formula	space group	functional	volume [Å³ per atom]
Pt$_{2}$CoGa	I4/mmm	OFR2	14
MoFeSi	Pnma	r2SCAN+rVV10	13
BaBi$_{2}$O$_{4}$	C2/c	r2SCAN+U	22
Ba4BiAuGa6Se10S6	Pm	r2SCAN	29